Crystal & Case & Method & Remark & Energy required to break the bond at T = 0 K [eV] \\
\hline
gas-phase dissociation InBr3(PMe3) → InBr3 + PMe3 & - & B2GP-PLYP-D3(BJ)//ωB97X-D3(BJ) & not checked against measurements & 1.57 \\
bond scission in a free HfCl$_3$(NCO) molecule to form HfCl$_3$ and NCO & - & B2GP-PLYP-D3(BJ)//ωB97X-D3(BJ) & not checked against measurements & 5.62 \\
O atom loss from gaseous PO$_2$ to form PO & - & r2SCAN-D4//ωB97X-D3(BJ) & not checked against measurements & 5.44 \\
H atom loss from gaseous PH$_2$(SiH$_3$) to form PH(SiH$_3$) & - & ωB97M-V//ωB97X-D3(BJ) & not checked against measurements & 3.48 \\
bond scission in a free Rh(CO)(N$_2$) molecule to form Rh(CO) and N$_2$ & - & B2GP-PLYP-D3(BJ)//ωB97X-D3(BJ) & not checked against measurements & 0.91 \\
gas-phase dissociation SiF2(OSiMe3) → SiF2 + OSiMe3 & - & r2SCAN-D4//ωB97X-D3(BJ) & not checked against measurements & 3.85 \\
Cl atom loss from gaseous InClBr$_2$ to form InBr$_2$ & - & ωB97M-V//ωB97X-D3(BJ) & not checked against measurements & 3.66 \\
gas-phase dissociation TeH(NHMe) → Te(NHMe) + H & - & B2GP-PLYP-D3(BJ)//ωB97X-D3(BJ) & not checked against measurements & 2.45 \\
I atom loss from gaseous IrOI$_2$ to form IrOI & - & B2GP-PLYP-D3(BJ)//ωB97X-D3(BJ) & not checked against measurements; includes a large, rough spin-orbit shift; a ground state's spin is unsure & 2.52 \\
gas-phase dissociation GeH(OMe)2 → Ge(OMe)2 + H & - & r2SCAN-D4//ωB97X-D3(BJ) & not checked against measurements & 1.21 \\
gas-phase dissociation PH2(OMe) → PH2 + OCH3 & - & PBE0-D3(BJ)//ωB97X-D3(BJ) & not checked against measurements & 3.16 \\
I atom loss from gaseous AlBrI to form AlBr & - & CCSD(T)//ωB97X-D3(BJ) & not checked against measurements & 1.51 \\
the gas-phase dissociation TiCl(NH2)3 → Ti(NH2)3 + Cl & - & CCSD(T)//ωB97X-D3(BJ) & not checked against measurements; some of this molecule's thresholds have a large triples correction & 4.63 \\
F atom loss from gaseous AsF$_2$Cl to form AsFCl & - & B2GP-PLYP-D3(BJ)//ωB97X-D3(BJ) & not checked against measurements & 4.70 \\
the gas-phase dissociation B(SH) → B + SH & - & B2GP-PLYP-D3(BJ)//ωB97X-D3(BJ) & not checked against measurements & 3.99 \\
W(PF$_3$) → W + PF$_3$ (gas phase) & - & r2SCAN-D4//ωB97X-D3(BJ) & not checked against measurements; includes a large, rough spin-orbit shift; a ground state's spin is unsure & 1.08 \\
gas-phase dissociation Se(OH)(OEt) → Se(OEt) + OH & - & ωB97M-V//ωB97X-D3(BJ) & not checked against measurements & 2.84 \\
gas-phase dissociation InMe2(NC4H8) → InMe2 + NC4H8 & ligand: pyrrolidino & r2SCAN-D4//ωB97X-D3(BJ) & not checked against measurements & 2.36 \\
the gas-phase dissociation HfCl3(NiPr2) → HfCl2(NiPr2) + Cl & - & B2GP-PLYP-D3(BJ)//ωB97X-D3(BJ) & not checked against measurements & 5.45 \\
H atom loss from gaseous TaO$_2$H to form TaO$_2$ & - & B2GP-PLYP-D3(BJ)//ωB97X-D3(BJ) & not checked against measurements & 2.93 \\
Cl atom loss from gaseous TaCl(OH) to form Ta(OH) & - & ωB97M-V//ωB97X-D3(BJ) & not checked against measurements; a ground state's spin is unsure & 5.02 \\
the gas-phase dissociation GeH(vinyl) → GeH + C2H3 & - & ωB97M-V//ωB97X-D3(BJ) & not checked against measurements & 3.14 \\
gas-phase dissociation MoO2(OMe)2 → MoO2(OMe) + OCH3 & - & ωB97M-V//ωB97X-D3(BJ) & not checked against measurements & 4.02 \\
bond scission in a free Ir(CO)(PH$_3$) molecule to form Ir(PH$_3$) and CO & - & ωB97M-V//ωB97X-D3(BJ) & not checked against measurements & 2.30 \\